r2SCAN+rVV10 run on YZrCo2 in P4/mmm, W substituting for Zr, 1 in 8 finished: density of states within about 0.4 eV of the Fermi level = 0.484 states/eV per atom, spin polarisation near the Fermi level = 40.71 %, net spin moment of the cell = 12.79 μB, largest spin moment on one atom = 1.375 μB
HSE06 hybrid DFT run on CuRh2Zr in P4/mmm, Pt on the Cu site, 1/8 substitution (remark: doubtful) finished: density of states within about 0.4 eV of the Fermi level = 0.538 states/eV per atom
PET-MAD-S 1.6 (machine-learned potential) run on Hf6Ta2Si2GeC in C2 finished: volume = 17.0 Å³/atom
DFT (PBEsol) run on Al6Cu2Mo in P-3m1 finished: density of states within about 0.4 eV of the Fermi level = 0.425 states/eV per atom
HSE06 hybrid DFT run on Bi6O8S in R-3 finished: calculated widest gap near the Fermi level = 2.967 eV, calculated gap between filled and empty levels = 2.967 eV
PET-OMat-S (machine-learned potential) run on WTa3 in R-3m, neutral Ta on the W site, 32-atom cell, W-rich growth conditions finished: formation energy = 0.11 eV
HSE06 hybrid DFT run on CuPS in Pnma, Se on the P site, 1/8 substitution finished: density of states within about 0.4 eV of the Fermi level = 0.068 states/eV per atom
DFT (PBEsol) run on AlCu6 in R-3m finished: density of states within about 0.2 eV of the Fermi level = 0.311 states/eV per atom